DFT-PBEsol predicts that RuCo2NiAl2 [P3m1] has a cell volume per atom of 11.7 Å3/atom.